non-crystalline In–Ga–Zn oxide with [In]:[Ga]:[Zn] = 2:1:3, Zn atom (bonded to 4 O; 3.10 Å from the defect) at interstitial H (charge +1; as a hydroxyl; nearest metals Ga at 2.5 Å, In at 2.5 Å, Ga at 2.8 Å, Zn at 2.9 Å and In at 2.9 Å); LAK on r²SCAN geometries (remark: such values missed their lab check; a learned potential made the glass); quadrupole coupling C_Q of ⁶⁷Zn: 12.5 MHz